DFT results

r²SCAN+rVV10 run on bare monoclinic WO3(001), etch step CCl4(g) → CCl3 (near the surface, with no covalent bond to it) + Cl (on 1 W), where the CCl3 is held as a cation (CCl4 breaking its C-Cl bond), 1.08 nm² cell (remark: not checked against measurements) finished: adsorption energy of the unreacted molecule (negative = exothermic) = -0.56 eV, reaction energy with the separated reactants as the zero of energy = 0.25 eV
RPBE//r²SCAN+rVV10 run on amorphous SiO2 with 4.1 F/nm², ligand transfer F* + B(CH3)3 → CH3* + BF(CH3)2, which hands CH3 to a top Si atom (originally bonded to 3 O and 1 F), 1.45 nm² cell (remark: not checked against measurements; one patch of a glass that a learned potential made; the surface is metastable, as it has a lower form) finished: adsorption energy of the unreacted molecule (negative = exothermic) = 0.45 eV, ΔE_rxn (separated reactants → separated products) = -0.23 eV, reaction energy from the separated reactants to the adsorbed products, before desorption = 0.44 eV, product desorption energy = -0.66 eV